## Mg + Co system (two neutral atoms in free space), lowest state found, head-on (180° c.m. scattering), c.m. energies
scalar-relativistic MP2 results
remark: not checked against measurements
r_min at 100 eV: 0.868 Å
r_min at 300 eV: 0.641 Å
r_min at 1000 eV: 0.4299 Å
r_min at 3000 eV: 0.2842 Å

## CH3CCHCCH2(a) → CH3CCHCCH(a) + H(a) on NiSi(111)-Ni/Si
r2SCAN+rVV10//rev-vdW-DF2 results
remark: not checked against measurements
reaction energy at infinite separation of the adsorbed species: -0.39 eV

## one Pt atom replacing one Al atom 4.7 Å under the Al-terminated (001) face of theta-phase CuAl2
r2SCAN+rVV10 on rescaled rev-vdW-DF2 geometries results
remark: the same calculation in rev-vdW-DF2 missed its lab check on pure metals
ΔE_sub (Pt from Pt(s), Al to Al(s)): -1.09 eV

## SnS2 monolayer supported on a polar α-In2Se3-like Ga2Se3 monolayer, (1×1) on (1×1), polar sheet strained to be commensurate, its out-of-plane polarisation away from the SnS2 stacked on its six-fold coordinated side
r2SCAN+rVV10 results
remark: not checked against measurements
valence band discontinuity (E_v of SnS2 minus E_v of the polar layer): -1.002 eV
SnS2 VBM with respect to the vacuum level below the polar layer: -5.724 eV
conduction-band offset (CBO) of SnS2 with respect to the polar layer: -0.378 eV
SnS2 CBM referenced to the vacuum level on the polar-layer side: -3.770 eV

## first-order saddle point on the gas-phase protolysis pathway from MoOCl4 + HCOOH to MoO(HCOO)Cl3 + HCl, on the singlet potential energy surface
ωB97X-D3(BJ) results
imaginary frequency ν‡ (absolute value): 36 1/cm
total Hirshfeld charge of the reactant 1 fragment: 0.10 e

## gaseous Nb(SH)4, name: tetrakis(sulfanyl)niobium
PBE0-D3(BJ)//ωB97X-D3(BJ) results
remark: not checked against measurements
ionisation energy (vertical): 7.79 eV
first adiabatic ionization energy: 7.34 eV
electron affinity (vertical): 1.49 eV

## homonuclear pair of neutral thallium atoms in isolation, unrestricted formalism, lowest electronic state obtained
scalar-relativistic r2SCAN results
net unpaired electron count at an internuclear distance of 1.8 Å: 2
net unpaired electron count at an internuclear distance of 2 Å: 2
net unpaired electron count at an internuclear distance of 2.2 Å: 2
net unpaired electron count at an internuclear distance of 2.4 Å: 2
net unpaired electron count at an internuclear distance of 2.6 Å: 2

## orthorhombic MoN [Pnma, #62], cobalt incorporated on the nitrogen sublattice
PBEsol on r2SCAN geometries results
remark: not checked against measurements; the perfect host can distort, which makes this less sure
heat of solution of cobalt (references: bulk Co, N2): 4.29 eV

## H-passivated Si(001)-2×1, except at the reaction site, with a single subsurface Sn atom just below that site, reaction Cl* + H* → HCl(g) (recombinative desorption) at the two atoms of one dimer (Si-Cl and Si-H), 2.36 nm² surface cell
r2SCAN+rVV10 results
change in zero-point energy on reaction to the separated products: -0.08 eV

## L12 ScIr3 [Pm-3m]
r2SCAN with spin–orbit coupling results
remark: not checked against measurements
(ħω_p)²: 31.0 eV²

## sinoite (Si2N2O), silicon vacancy, charge -3, spin 1/2, about C1 symmetry, nucleus: Si with 1 O at 1.63 Å and 3 N at 1.65 to 1.74 Å, 1.65 Å from the atom with the most spin
hybrid DFT (HSE06) results
spin density integrated over the atom's Voronoi cell: 0.006 electrons
atomic s spin population ρ_s (PAW sphere): -0.003 electrons
site-projected net spin of p character (PAW sphere): -0.005 electrons
N_d↑ − N_d↓ in the atom's PAW sphere: 0.010 electrons

## H-terminated Si(001)-(2×1) except at the reaction site, reaction Cl* + H* → HCl(g) (recombinative desorption) at facing atoms of two dimer rows (Si-Cl and Si-H), 2.36 nm² surface cell
HSE06-D3(BJ)//r2SCAN+rVV10 results
remark: not checked against measurements
reaction energy with products at infinite separation: 3.18 eV